DFT results

| crystal | space group | theory | heat of formation [eV per atom] |
|---|---|---|---|
| HfTaCN | P3m1 | r²SCAN | -0.85 |
| In5GaN6 | Cm | GGA-PBEsol | -0.11 |